Simulation summary

| Crystal | System | Method | Remark | ¹⁴N Fermi contact hyperfine constant [MHz] | Dipolar hyperfine coupling T of ¹⁴N (A∥ = A$_{iso}$ + 2T) [MHz] |
|---|---|---|---|---|---|
| hexagonal BN | Si$_\text{B}$-Si$_\text{B}$ complex, at the measured lattice, charge +1, spin 1/2, about C1 symmetry, nucleus: N with 2 B at 1.43 Å and 1 Si at 1.69 Å, 1.69 Å from the atom with the most spin | r2SCAN on HSE06 geometries | in a test radical the isotropic part was over 25% off the all-electron value | 21.8 | 3.23 |